Simulation summary

With HSE06 hybrid DFT, we obtain for Li on C's site in 3C-SiC in F-43m (charge +3, Li relaxed off the site, like an interstitial beside a vacancy) (remark: from a small supercell, whose images affect the defect strongly) a distance r(Li–C) to the 3 nearest C atoms adjacent to Li or to its site before relaxation of 1.93 angstrom, a Li–C stretching force constant for the 3 nearest C atoms among the neighbors of Li and of its initial site of 4.8 eV/Å², a distance r(Li–Si) to the 3 nearest Si atoms adjacent to Li or to its site before relaxation of 2.30 angstrom, a Li–Si stretching force constant for the 3 nearest Si atoms among the neighbors of Li and of its initial site of 4.6 eV/Å², a length of the 4th to 6th shortest Li···Si contacts among Si atoms neighboring Li or its site before relaxation of 2.33 angstrom and a Li–Si stretching force constant for the 4th to 6th nearest Si among the neighbors of Li and of its initial site of 3.7 eV/Å².